Q: What does ωB97M-V/SMD//B3LYP-D4 give for the etch reaction of Ge(GeH$_{3}$)(OH)$_{2}$-GeH$_{3}$ with NH$_{4}$⁺/HF$_{2}$⁻ (germanium cluster model, Ge-Ge bond breaking, aqueous) (3 further explicit waters, etchant at 1 mol/L, its parts already together, direct path with no adduct) (remark: this method missed its lab check; ωB97M-V's barriers for Ge and SiGe are far above those from measured etch rates)?
A: The largest free energy barrier at 25 °C measured from the reactants or any preceding minimum is 125.0 kJ/mol and the base-10 logarithm of the per-bond Eyring rate in s⁻¹ at 25 °C and a pre-associated etchant concentration of 1 mol L⁻¹ is -9.1.

Q: What does DFT-r2SCAN give for an O atom (bonded to 1 In and 2 Ga; 2.55 Å from the defect) at interstitial H (charge +1; as a hydroxyl; nearest metals Ga at 2.6 Å, In at 2.6 Å, Ga at 2.7 Å, In at 2.8 Å and In at 3.0 Å) in amorphous oxide with a metal composition of In:Ga:Zn = 2:3:1 (remark: such values missed their lab check; a learned potential made the glass)?
A: The oxygen-17 quadrupolar coupling C_Q is 4.44 MHz and the asymmetry parameter of the nuclear quadrupole interaction is 0.70.

Q: What does TASK on r2SCAN geometries give for 3C-SiC:Bi (F-43m, [Bi] = 1.8×10²¹ cm⁻³, 3.7% of Si sites) (periodic array of neutral dopants, at the undoped r2SCAN lattice, no spin-orbit coupling) (remark: not checked against measurements)?
A: The Fermi energy measured from the bottom of the conduction band in the dopant-free host with as many added electrons and a uniform neutralizing background is 0.766 eV.

Task: estimate the CCSD(T)//ωB97X-D3(BJ) result for the gas-phase dissociative electron attachment e⁻ + Hf(NMe2)(OMe) → Hf(OMe) + NMe2⁻ (remark: not checked against measurements).
Answer: thermodynamic energy threshold E$_{thr}$ at 0 K 3.45 eV

Q: What does transition-state theory on ωB97M-V//r2SCAN+rVV10 give for the reaction [C2H4S2]H* + MoO2Cl2 → [C2H4S2]MoO2Cl* + HCl at a full inhibitor layer of 1,2-ethanedithiol (bound by ethanedithiol + NH2* → C2H5S2* + NH3; 3.4 per nm²) on amorphous Si3N4 with 4.3 NH2 and 4.3 NH per nm² (1.16 nm² cell, gas at 10 Pa) (remark: not checked against measurements; its edge-sharing tetrahedra may be unusually reactive; one patch of a glass that a learned potential made; the reference layer relaxed to a lower form; the slab has a lower form; with estimated vibrations)?
A: The E$_{a}$(from adsorbed state, 400 °C) in the Arrhenius rate law is 1.09 eV, the log10 of the surface reaction rate constant relative to the adsorbed state, k in s⁻¹, T = 400 °C is 5.0, the base-10 logarithm of the reverse rate coefficient in s⁻¹ at 400 °C is 7.5 and the log10 of the reactive sticking probability at 400 °C is -7.7.

Q: What does HSE06 on r2SCAN+rVV10 geometries give for Hf-substituted perovskite SrTiO$_{3}$ (1 Hf on Ti sites per 4 formula units) ((111) film at 0% biaxial strain, space group P1) (remark: not checked against measurements; for one orientation of the dopants)?
A: The calculated band gap E$_{g}$ is 3.7 eV.

Task: estimate the RPBE//rev-vdW-DF2 result for IrAl(110), Al/Ir-terminated: cyclo[CCCH$_{2}$CHCHCHCHCH]* → cyclo[CCCH$_{2}$CCHCHCHCH]* + H*.
Answer: E$_{TS}$ − E$_{IS}$, with the adsorbed reactant as initial state 1.50 eV

Q: What does RPA@PBEsol//r2SCAN+rVV10 give for RuCp2 adsorbed on α-cristobalite SiO2(101) with 2.4 OSiMe3 and 2.4 OH per nm² (coverage 0.61 per nm², intact) (remark: not checked against measurements; one of several forms of this termination)?
A: The adsorption energy (negative if bound) is -0.38 eV.

Q: What does harmonic transition-state theory on RPBE//rev-vdW-DF2 give for NH$_{3}$(ads) → NH$_{2}$(ads) + H(ads) on Ir(111) at a F precoverage of 7.8 nm⁻² (1.03 nm² cell) (remark: any barrier to entering the layer is left out)?
A: The decadic logarithm of the reactive sticking coefficient at 300 °C in the absence of blocking by the layer is -4.2.

Task: estimate the ωB97M-V//ωB97X-D3(BJ) result for the gas-phase dissociation HfCl4(OMe2)⁻ → HfCl4⁻ + Me2O (remark: not checked against measurements).
Answer: fragmentation energy at 0 K 0.36 eV

Q: What does rev-vdW-DF2 give for loss of one H atom from adsorbed CHNH$_{2}$ to the surface, forming CNH$_{2}$* and H*, on Si-terminated WSi$_{2}$(112) in the tetragonal phase?
A: The length of the breaking C-H bond in the transition state is 1.58 Å, the absolute value of the transition-state imaginary frequency, frozen slab is 712 cm-1, the q$_{ads}$(TS), net Bader charge is -1.40 e and the zero-point vibrational energy correction to the forward reaction barrier is -0.15 eV.

Q: What does r2SCAN+rVV10 give for anatase TiO2 with 2 Ga for Ti and 2 interstitial H in 8 formula units (lowest arrangement found, stress-free, space group P21) (remark: not checked against measurements)?
A: The Ga effective coordination number is 5.9, the maximum displacement of gallium atoms from their ideal sites is 0.08 Å, the maximum displacement of oxygen atoms from their ideal sites is 0.57 Å, the mean distance between hydrogen and its coordinating neighbours is 0.996 Å, the shortest H–X bond (X = any bonded atom) is 0.996 Å and the H effective coordination number is 1.

Q: What does PBEsol + Landauer transport give for C at the asymmetric 35.4° grain boundary (1 -4 1)/(-11 -4 5) (Σ27) in bcc Mo (lowest arrangement found, 1.58 solute atoms per nm²) (remark: the same calculation in r2SCAN missed its lab check on pure metals' clean boundaries; the solute changed the boundary's structure)?
A: The added area-specific resistance vs. the undoped boundary is 0.026 fΩ m², the RA product is 0.934 fΩ m², the mean reflection coefficient for electrons arriving from the (1 -4 1) grain is 54.4 %, the mean reflection coefficient for electrons arriving from the (-11 -4 5) grain is 53.7 % and the Landauer conductance per unit cross-sectional area is 0.5787 ×10¹⁵ S/m².

Q: What does DFT-HSE06 give for interstitial N in wurtzite GaN [P63mc] (charge +1, spin 1, about Cs symmetry, nucleus: Ga with 4 N at 1.96 Å, 2.91 Å from the atom with the most spin) (remark: the isotropic part lacks core polarization)?
A: The smallest-magnitude principal value of the ⁶⁹Ga hyperfine tensor is -7.57 MHz, the ⁶⁹Ga principal hyperfine coupling constant (second largest in magnitude) is -9.48 MHz and the ⁶⁹Ga principal hyperfine coupling constant (largest in magnitude) is -9.60 MHz.

Task: estimate the DFT (LDA) result for P21/c Hf$_{0.5}$Zr$_{0.5}$O$_{2}$ with 12.5% of the cations replaced by In and 12.5% by Nb (stress-free, one quasi-random Hf12Zr12In4Nb4O64 cell) (remark: not checked against measurements).
Answer: shortest lattice parameter of the pseudocubic cell 5.056 Å, intermediate pseudocubic lattice parameter 5.156 Å and longest pseudocubic axis 5.216 Å

Task: estimate the RPBE//r2SCAN+rVV10 result for the reaction PH3(g) → PH2* + H* (dissociative adsorption) at the two atoms of one dimer (bare Si and bare Si) on clean strained Si(001)-(2×1), ε$_{∥}$ = +3.0% (2.51 nm² cell) (remark: not checked against measurements).
Answer: ΔE$_{ads}$ before reaction (negative if bound) -0.74 eV and product energy referenced to the separated reactants -1.84 eV

Q: What does rev-vdW-DF2 give for cyclo[C(CH$_{2}$CH$_{3}$)(SiCl$_{2}$)CHCHCHCH](ad) → C2H5C5H4(ad) + SiCl$_{2}$(ad) on NiSi$_{2}$(111) (Si-terminated)?
A: The length of the breaking C-Si bond in the transition state is 2.54 Å, the absolute value of the transition-state imaginary frequency, frozen slab is 240 cm-1, the q$_{ads}$(TS), net Bader charge is -1.53 e and the zero-point vibrational energy correction to the forward reaction barrier is -0.07 eV.

Q: What does DFT-r2SCAN give for the Cl_O defect in a-In-Ga-O (In/Ga = 3/1) (at an O site originally bonded to In at 2.06 Å, In at 2.07 Å, In at 2.10 Å) (remark: a learned potential made the glass; not checked against measurements; one site in one model)?
A: The reaction energy ΔE for V_O (charge 0) + ½Cl$_{2}$ → filled site (charge +1) with E$_{F}$ at the conduction band minimum (negative if favourable) is -2.23 eV and the reaction energy ΔE for V_O (charge +2) + ½Cl$_{2}$ → filled site (charge +1) with E$_{F}$ at the conduction band minimum (negative if favourable) is -1.34 eV.

Task: estimate the RPBE ΔSCF on r2SCAN+rVV10 geometries result for a surface Cu atom (bonded to 9 Cu, and to Cl of the adsorbate; level with the adsorbate-free surface's top heavy atom; one of 6 alike) beside reacted GeCl2 (split into Ge (on Cu) and 2 × Cl (on Cu)) on bare Cu(111) (coverage 1.14 per nm²) (remark: its lab check passed, but had no case like this; other products may be lower).
Answer: Cu 2p3/2 core-level binding energy (CLBE, Fermi-level reference, aligned to one measured peak) 932.61 eV and XPS chemical shift of Cu 2p3/2 from the substrate component -0.20 eV

Task: estimate the LAK on r2SCAN geometries result for an In atom (bonded to 5 O; 3.21 Å from the defect) at interstitial H (charge -1; as a hydroxyl; nearest metals Ga at 2.4 Å, Ga at 2.4 Å, Zn at 2.5 Å, In at 3.1 Å and In at 3.2 Å) in InGaZnO$_{4}$ quenched into the amorphous state at 3 K ps⁻¹ (remark: such values missed their lab check, which had only other elements; a learned potential made the glass; metals trap two of the electrons, and in HSE06 such forms are almost never as stable as charge +1; includes a lasting rearrangement of the glass; the sign means little, as η is near 1).
Answer: nuclear quadrupole interaction constant C_Q(¹¹⁵In) 106 MHz

Task: estimate the r2SCAN+rVV10 result for CH$_{3}$ on fluorinated α-Al$_{2}$O$_{3}$(0001), bridging F density 15.3 × 10¹⁴ cm⁻² (coverage 0.73 per nm², intact).
Answer: distortion energy of the surface on adsorption 0.00 eV, ΔE$_{def}$ of the adsorbate 0.00 eV, interaction energy between the distorted adsorbate and distorted surface -0.11 eV, ΔE$_{c}$,nl on adsorption (nonlocal dispersion term) -0.08 eV, zero-point vibrational energy difference upon adsorption 0.03 eV and highest harmonic vibrational frequency of the adsorbate 3288 cm-1

Task: estimate the LC-ωPBE-D3(BJ)/SMD//B3LYP-D4 result for the aqueous cleavage of the Si-O bond of Si(OH)3-OCH3 (a cluster model of deposited SiO2) by OH⁻ (3 further explicit waters, etchant at 1 mol/L, associative path) (remark: this method missed its lab check; the change with temperature is unreliable).
Answer: base-10 logarithm of the per-bond Eyring rate in s⁻¹ at 80 °C and an etchant concentration of 1 mol L⁻¹ 4.2

Task: estimate the a mean-field microkinetic model on optB88-vdW//rev-vdW-DF2 (worse than guessing on published processes) result for thermal ALD of Ru on Ru(0001) using Ru(acac)2(CO)$_{2}$ and H$_{2}$O (doses: 10 Pa for 2 s then 100 Pa for 10 s, with 5 s purges, acac: acetylacetonate) (remark: this model missed its lab check; the model has no sink for the precursor's carbon, so any that stays limits growth; no growth of Ru, with solid C favoured; that may be false, as this functional puts deposition too far uphill).
Answer: net number of Ru atoms deposited per unit area per cycle at 100 °C 0.00 atoms/nm² and net number of Ru atoms deposited per unit area per cycle at 200 °C 0.071 atoms/nm²

Q: What does r2SCAN-D4//ωB97X-D3(BJ) give for the gas-phase dissociation ZrCp(NH2)3 → Zr(NH2)3 + Cp (remark: not checked against measurements)?
A: The bond dissociation energy at 0 K is 3.88 eV.

Q: What does r2SCAN+rVV10 give for wurtzite GaN with 8.33% La on the cation sublattice ((0001) film at +1% biaxial strain, one quasi-random Ga44La4N48 cell, lowest unconstrained path found for polarization reversal in 48 formula units) (remark: not checked against measurements)?
A: The energy barrier for polarization reversal is 86.3 meV per formula unit.

Q: What does LC-ωPBE-D3(BJ)/SMD//B3LYP-D4 give for the aqueous cleavage of the Si-Si bond of Si(SiH3)(OH)2-SiH3 (a cluster model of silicon) by two HF (3 further explicit waters, etchant at 1 mol/L, its parts already together, associative path) (remark: this method missed its lab check; the change with temperature is unreliable)?
A: The base-10 logarithm of the per-bond Eyring rate in s⁻¹ at 80 °C and a pre-associated etchant concentration of 1 mol L⁻¹ is -2.7.

Q: What does B2GP-PLYP-D3(BJ)//ωB97X-D3(BJ) give for the gas-phase ion-pair formation e⁻ + TiCp2Cl → TiCpCl⁺ + Cp⁻ + e⁻ (remark: not checked against measurements)?
A: The thermodynamic energy threshold E$_{thr}$ at 0 K is 8.70 eV.

Q: What does ωB97M-V//ωB97X-D3(BJ) give for the gas-phase electron-impact dissociative ionization CF$_{3}$CH$_{2}$CH$_{3}$ + e⁻ → H⁺ + CF$_{3}$CH$_{2}$CH$_{2}$ + 2e⁻ (parent molecule: 1,1,1-trifluoropropane)?
A: The thermodynamic energy threshold E$_{thr}$ at 0 K is 17.81 eV.

Task: estimate the harmonic transition-state theory on r2SCAN+rVV10//rev-vdW-DF2 result for Al(CH$_{3}$)$_{2}$Cl$_{2}$* + Ti(CH$_{3}$)Cl$_{2}$* -> Ti(CH$_{3}$)$_{2}$Cl$_{2}$* + Al(CH$_{3}$)Cl$_{2}$* on γ-TiAl(110) with Al termination (remark: the same calculation in rev-vdW-DF2 missed its lab check on barriers; only an estimate, as no saddle converged; the slab's lower magnetic state isn't used).
Answer: common logarithm of the rate constant of the back reaction in s⁻¹ per site, at 300 °C and unit coverages -0.1

Q: What does r2SCAN+rVV10//rev-vdW-DF2 give for dissociation of adsorbed CH$_{2}$ into CH* and H* on Si-terminated TaSi$_{2}$(10-12) (remark: the same calculation in rev-vdW-DF2 missed its lab check; the surface itself rearranges)?
A: The E$_{TS}$ − E$_{IS}$, with the adsorbed reactant as initial state is 0.55 eV.

Task: estimate the r2SCAN+rVV10 result for hydroxylated anatase TiO$_{2}$(001) at 4.7 terminal OH per 100 Å² after adsorbing 4.7 HCl per 100 Å² (1.28 nm² cell).
Answer: q_H from Bader charge analysis, averaged over added H with 1 O in the first coordination shell 0.62 e and d_H-O (avg.), added H bound to 1 O 0.982 Å

Task: estimate the DFT-HSE06 result for an O vacancy holding one H (charge 0; as H on metal; the missing O was bonded to 3 In and 1 Zn; nearest metals Zn at 1.9 Å, In at 2.5 Å, Zn at 2.6 Å, In at 2.6 Å and In at 2.8 Å) in amorphous oxide with a metal composition of In:Ga:Zn = 5:1:6 (remark: not checked against measurements; a learned potential made the glass; the structure isn't a minimum in HSE06; it may ionize in a larger cell).
Answer: energy relative to the average of the two neighboring charge states (positive if this form is never stable) 1.21 eV